Simulation summary

## AgCa2Ni2O12V3 (I41/acd, #142)
r2SCAN+U results
remark: the magnetic order is undecided
maximum local moment m_max: 1.70 μB
volume magnetization μ_0M: 0.00 T
energy advantage of parallel spin alignment over the best alternative arrangement: -1 meV per magnetic atom

## ordered Hf0.5Ti2.5B2N2 (R-3m, #166)
r2SCAN results
B_0: 273 GPa

## CaF2-type cobalt disilicide
r2SCAN, from the optical spectrum results
intraband plasma energy ħω_p: 6.56 eV
lab value: plasma energy 5.8 eV (optical)

## Lu6O12Tc (R-3, #148)
HSE06 results
calculated energy band gap: 1.6 eV

## Ge2MgO5 (Pnma, #62)
r2SCAN results
total magnetic moment per atom: 0.0 μB/atom

## HgO6Pt2 (Pnnm, #58)
r2SCAN results
ΔH_f: -0.3 eV per atom

## CrLiO4Pd (P4122, #91), gap: HSE06, wavelength: 589, thickness: 200
r2SCAN+U with independent particles and HSE06's gap, where absorption reaches 1 per μm results
optical absorption edge taken at α = 1 μm⁻¹: 2.90 eV

## CuP3Si2 (Cmc21, #36)
HSEsol, of the electrons alone, at long wavelengths results
optical birefringence: 0.115
refractive index n: 3.331

## iron orthoniobate (Pmmn, #59)
HSE06, on the structure from r2SCAN+U results
electronic dielectric constant: 5.70

## Cu2Se3Ti (C222, #21)
r2SCAN+rVV10 results
total magnetic moment per atom: 0.0 μB/atom

## ordered CaTa0.75Nb0.25N2 (P2/m, #10)
r2SCAN results
ΔH_f: -1.4 eV per atom

## SF4 (P2/c)
r2SCAN+rVV10 results
atomic volume: 16 Å^3/atom

## C2TiW(10-17) surface (R-3m, #166)
PBEsol results
E_vac − E_F: 4.2 eV

## IrO6Pt2 (P42/mnm, #136)
r2SCAN results
D_calc: 11.55 g cm⁻³
decomposition energy (negative if stable): 33 meV atom⁻¹
cohesive energy per atom: 4.62 eV per atom
density of states at the Fermi level: 0.15 per eV per atom

## CuH9Li3Pd2 (P-3m1, #164)
r2SCAN results
D_calc: 4.18 g cm⁻³
decomposition energy (negative if stable): 38 meV atom⁻¹
cohesive energy per atom: 2.76 eV per atom
density of states at the Fermi level: 0.11 per eV per atom

## Cs2STe2 (Cc, #9), ISPIN = 1
r2SCAN+rVV10 results
calculated energy band gap: 1.1 eV